Calculated properties

* elementary step CCH₂CHCCCHCHC* + * → CCHCHCCCHCHC* + H* on Ir(100): r2SCAN+rVV10//rev-vdW-DF2 (remark: the same calculation in rev-vdW-DF2 missed its lab check) activation barrier from the adsorbed reactant 0.78 eV